Computed values

Formula, Space group, Method, Result
Ba2PdCuP2, P-6m2, r²SCAN, lattice parameter a 4.204 Å; c lattice constant 9.377 Å; density 5.861 g/cm³; average nearest-neighbor distance 2.742 Å
GeLa₂Ru₂Si, Imma, r2SCAN+SOC, formation energy -0.8 eV per atom